First-principles data

Calculations on a complex of H at an interstitial site and Sc on the Mg site in magnesium monoxide (charge +1, spin 1/2, about C3v symmetry, nucleus: Sc with 1 H at 1.93 Å and 6 O at 2.11 to 2.13 Å, part of the defect, 1.93 Å from the atom with the most spin) with r2SCAN on HSE06 geometries (remark: not checked against measurements; this charge is never the stable one) yield a ⁴⁵Sc quadrupolar coupling constant C_Q of 4.90 MHz.
With r2SCAN on HSE06 geometries, we obtain for Mg on Si's site next to Sc on Si's site in 4H-SiC in P63mc (4H polytype, charge 0, spin 3/2, on the hexagonal site of Si and the quasi-cubic site of Si, about Cs symmetry, nucleus: Sc with 4 C at 2.10 to 2.15 Å, part of the defect, 2.1 Å from the atom with the most spin) (remark: not checked against measurements; the ground state is unsure) a ⁴⁵Sc quadrupolar coupling constant C_Q of 9.47 MHz.
With HSE06 hybrid DFT, we obtain for a complex of Sc on the Zr site and N on the O site in monoclinic zirconium(IV) oxide in #14 (charge +1, spin 1/2, on the O site with 3 Zr at a mean 2.09 Å, about C1 symmetry, nucleus: Sc with 6 O at 2.06 to 2.27 Å and 1 N at 2.13 Å, part of the defect, 2.13 Å from the atom with the most spin) (remark: not checked against measurements) a ⁴⁵Sc quadrupolar coupling constant C_Q of 22.0 MHz and an asymmetry parameter of the electric-field-gradient (EFG) tensor of 0.45.
Calculations on Mn on Ga's site next to Sc on Ga's site in wurtzite GaN in P63mc (charge +1, spin 3/2, about Cs symmetry, nucleus: Sc with 4 N at 2.04 to 2.12 Å, part of the defect, 3.16 Å from the atom with the most spin) with DD-PBE0 on HSE06 geometries (remark: not checked against measurements; the sign means little, as η is near 1) yield a ⁴⁵Sc quadrupolar coupling constant C_Q of 6.02 MHz.
Calculations on a complex of Sc on the Ti site and Na on the Sr site in tetragonal strontium titanium trioxide in #140 (charge -1, spin 1/2, about C1 symmetry, nucleus: Sc with 6 O at 2.03 to 2.09 Å, part of the defect, 4.32 Å from the atom with the most spin) with PBEsol on HSE06 geometries (remark: not checked against measurements; this charge is never the stable one; some of the distortion may be the host's own) yield a ⁴⁵Sc quadrupolar coupling constant C_Q of 5.20 MHz.
With DD-PBE0 on HSE06 geometries, we obtain for a complex of W on the Hf site and Sc on the Hf site in monoclinic hafnium(IV) oxide (charge 0, spin 1/2, about C1 symmetry, nucleus: Sc with 7 O at 2.05 to 2.31 Å, part of the defect, 3.26 Å from the atom with the most spin) (remark: not checked against measurements) a ⁴⁵Sc quadrupolar coupling constant C_Q of -12.9 MHz.
Calculations on Sc on Al's site next to interstitial N in wurtzite AlN in P63mc (charge 0, spin 1/2, about Cs symmetry, nucleus: Sc with 6 N at 2.03 to 2.78 Å, part of the defect, 2.08 Å from the atom with the most spin) with HSE06 hybrid DFT (remark: not checked against measurements; the sign means little, as η is near 1) yield a ⁴⁵Sc quadrupolar coupling constant C_Q of -25.6 MHz and an asymmetry parameter of the electric-field-gradient (EFG) tensor of 0.97.